Crystal  Symmetry  System  Functional  Result
Si–30% Ge alloy with Ga and P concentrations of 10^19.6 and 10^16 cm⁻³ respectively, grown at 900 °C under a hydrogen partial pressure of 10^0 bar and post-annealed at 625 °C  -  -  Ours   (r2SCAN)  log10 of the holes per cm³ 19.60; acceptor level 0.0304 eV; log10 of the solubility per cm³ 20.50; supersaturation -0.383 eV
Ir2InP2  I4/mmm  (001) surface, another cut  r2SCAN+rVV10  surface energy 0.39 J/m²
potassium copper sulfide (KCu<sub>4</sub>S<sub>3</sub>)  P4/mmm  -  r2SCAN  volume 17.3 Å³ per atom
(010)-oriented SiSeS surface  I2<sub>1</sub>2<sub>1</sub>2<sub>1</sub>  -  r2SCAN+rVV10  surface energy 0.80 J/m²